DFT results

compound, space group, case, method, remark, result
Sn4Se3S, Pm, interstitial H, "r2SCAN+rVV10, against HSE06's band edges", -, E_C − E_D 0.22 eV; acceptor level above the VBM 0.77 eV; depth of the deepest CTL from the closest band edge 0.22 eV; formation energy of interstitial H⁺ with the Fermi level at the valence band maximum 0.91 eV
Ba5B3N6, Im-3m, -, r2SCAN+rVV10, -, largest atomic magnetic moment 0.04 Bohr magnetons; spontaneous magnetization 0.03 T; absolute DOS spin polarization at E_F 37 %
rock salt ThC, "Fm-3m, #225", -, r2SCAN+rVV10, -, net spin moment 0.00 Bohr magnetons per atom
HfGe2N4, "P4_122, #91", (100) surface, r2SCAN, -, surface energy σ 1.60 J/m²
RhY4Se3, "Cmmm, #65", -, r2SCAN, -, atomic volume 24.3 Å3/atom
Zr2PO2, "P-3m1, #164", (01-12) surface, r2SCAN, -, electron work function 2.85 eV
Sn2Ni6C, "Fm-3m, #225", -, PBEsol, -, G 58 GPa; tensile modulus 157 GPa
Cu12Bi12EuSr11S36, "Pm, #6", -, r2SCANh, -, calculated electronic band gap 1.14 eV
Na11LiNb4O17, "Cm, #8", -, HSE06, -, calculated minimum direct energy gap 5.03 eV; density 3.72 g/cm³
Ga2SiS2, "P-3m1, #164", (01-19) surface, r2SCAN+D4, may be polar, surface energy σ 0.87 J/m²
Au2Ca3Ba3Si, "P-62m, #189", -, r2SCAN, -, bulk modulus B 30 GPa
RhO2, "Pnma, #62", -, r2SCAN+rVV10, -, bulk modulus B 135 GPa